Calculated properties

1. step in which adsorbed MoO<sub>2</sub>Cl<sub>2</sub> and adsorbed Si react to give adsorbed MoO<sub>2</sub>Cl and adsorbed SiCl on Mo(111): optB88-vdW//rev-vdW-DF2 (remark: this method puts whole depositions too far uphill) reaction energy E<sub>rxn</sub>, non-interacting separate adsorbates 0.62 eV
2. Si(001)-(2×1), bare except at the reaction site, reaction BCl* → B* + Cl* (decomposition of an adsorbed fragment; the group's Cl moves to a surface Si atom that is bonded to its site) bridging neighbouring atoms of two dimers in one row (Si and Si), 2.36 nm² supercell: HSE06-D3(BJ)//r2SCAN+rVV10 (remark: not checked against measurements; a state with two lone dangling bonds may have a lower, spin-polarized form; the surface rearranged as it relaxed) net energy change on reaction, ΔE 0.32 eV